Simulation summary

AlN, boron–hafnium defect pair (B_Al–Hf_Al), charge 0, spin 1/2, about C1 symmetry, nucleus: Al with 4 N at 1.89 to 1.90 Å, 5.33 Å from the atom with the most spin | HSE (remark: the isotropic part lacks core polarization) | isotropic ²⁷Al hyperfine coupling a: 38.2 MHz | axial ²⁷Al hyperfine coupling b (A∥ = a + 2b): 1.69 MHz
sapphire (Al2O3), carbon–lanthanum defect pair (C_O–La_Al), charge -1, spin 1/2, about C1 symmetry, nucleus: Al with 5 O at 1.89 to 2.04 Å and 1 C at 1.96 Å, 1.96 Å from the atom with the most spin | HSE (remark: the isotropic part lacks core polarization) | isotropic ²⁷Al hyperfine coupling a: -25.1 MHz | axial ²⁷Al hyperfine coupling b (A∥ = a + 2b): 1.84 MHz